Simulation summary

titanium manganese gallium carbide TiMn3Ga2C2 (P3m1) / r²SCAN / first-neighbor distance r(Mn–C): 1.95 Å / first-neighbor distance r(Ti–C): 2.12 Å / first-neighbor distance r(Mn–Ga): 2.67 Å
Y-Ga-Al compound YGa6Al5 (Cmmm) / r²SCAN / shortest Al–Al bond length: 2.60 Å / first-neighbor distance r(Ga–Al): 2.76 Å / first-neighbor distance r(Y–Ga): 3.04 Å
potassium sodium copper bromide KNaCuBr3 (P2_1/m) / r2SCAN+rVV10 / first-neighbor distance r(Cu–Br): 2.45 Å / first-neighbor distance r(Na–Br): 2.87 Å / first-neighbor distance r(K–Br): 3.18 Å
Sc4FePd (C2/c) / r²SCAN / first-neighbor distance r(Sc–Fe): 2.61 Å / first-neighbor distance r(Sc–Pd): 2.82 Å
Mg-Pd-Zn compound MgPdZn2 (I4/mmm) / r²SCAN / first-neighbor distance r(Mg–Pd): 2.68 Å / shortest Zn–Zn bond length: 2.68 Å
francium lithium vanadium sulfide Fr2LiVS4 (Fddd) / r2SCAN+rVV10 / first-neighbor distance r(V–S): 2.15 Å / first-neighbor distance r(Li–S): 2.40 Å / first-neighbor distance r(Fr–S): 3.58 Å
Ni-Rh-Ir compound NiRh4Ir (C2/c) / r²SCAN / shortest Rh–Rh bond length: 2.63 Å / first-neighbor distance r(Ni–Ir): 2.65 Å / first-neighbor distance r(Rh–Ir): 2.65 Å
Ni-Cu-Ga compound Ni6Cu5Ga (Immm) / r²SCAN / first-neighbor distance r(Ni–Cu): 2.45 Å / first-neighbor distance r(Ni–Ga): 2.46 Å
Ca-Co-Ga compound Ca2Co3Ga9 (C2/c) / r²SCAN / first-neighbor distance r(Co–Ga): 2.47 Å / first-neighbor distance r(Ca–Ga): 2.96 Å
Pd-Al-Sn compound Pd8Al2Sn (C2/m) / r²SCAN / first-neighbor distance r(Pd–Al): 2.49 Å / first-neighbor distance r(Pd–Sn): 2.62 Å
titanium tantalum silicide TiTaSi (P-62m) / r²SCAN / first-neighbor distance r(Ti–Si): 2.46 Å / first-neighbor distance r(Ta–Si): 2.70 Å
HgNaBrF2 (P2_1/m) / r2SCAN+rVV10 / first-neighbor distance r(Hg–F): 2.18 Å / first-neighbor distance r(Na–F): 2.22 Å / first-neighbor distance r(Hg–Br): 2.51 Å
lithium plutonium oxide LiPuO4 (P2_1/c) / r²SCAN / first-neighbor distance r(Pu–O): 1.81 Å / first-neighbor distance r(Li–O): 2.01 Å
Cr2CdSe3S (Imm2) / r²SCAN / first-neighbor distance r(Cr–S): 2.45 Å / first-neighbor distance r(Cd–S): 2.54 Å / first-neighbor distance r(Cr–Se): 2.54 Å / first-neighbor distance r(Cd–Se): 2.58 Å
Sr8Bi5I (I-4) / r2SCAN+rVV10 / first-neighbor distance r(Sr–Bi): 3.31 Å / first-neighbor distance r(Sr–I): 3.49 Å
Fe2VO7P (Cm) / r2SCAN+U / first-neighbor distance r(P–O): 1.54 Å / first-neighbor distance r(V–O): 1.69 Å / first-neighbor distance r(Fe–O): 2.06 Å
barium bismuth copper selenide BaBiCuSe3 (P2_1/m) / r2SCAN+rVV10 / first-neighbor distance r(Cu–Se): 2.45 Å / first-neighbor distance r(Bi–Se): 2.88 Å / first-neighbor distance r(Ba–Se): 3.25 Å
YbKPS4 (Pnma) / r2SCAN+rVV10 / first-neighbor distance r(P–S): 2.04 Å / first-neighbor distance r(Yb–S): 2.81 Å / first-neighbor distance r(K–S): 3.18 Å
Ru2WSi (P4/mmm) / r²SCAN / first-neighbor distance r(Ru–Si): 2.48 Å / first-neighbor distance r(Ru–W): 2.75 Å
yttrium hafnium platinum silicide Y2HfPt3Si4 (P-4m2) / r²SCAN / first-neighbor distance r(Pt–Si): 2.41 Å / first-neighbor distance r(Hf–Si): 2.63 Å / first-neighbor distance r(Y–Si): 3.14 Å
K4Cu3Cl10 (I4/mmm) / r2SCAN+U / first-neighbor distance r(Cu–Cl): 2.33 Å / first-neighbor distance r(K–Cl): 3.15 Å
Hf6CoRu5 (Immm) / r²SCAN / first-neighbor distance r(Hf–Co): 2.78 Å / first-neighbor distance r(Hf–Ru): 2.79 Å
RbSbClF3 (P-1) / r²SCAN / first-neighbor distance r(Sb–F): 1.96 Å / first-neighbor distance r(Rb–F): 2.81 Å / first-neighbor distance r(Sb–Cl): 2.90 Å
Ti5PdZn6 (Immm) / r²SCAN / first-neighbor distance r(Pd–Zn): 2.69 Å / first-neighbor distance r(Ti–Zn): 2.72 Å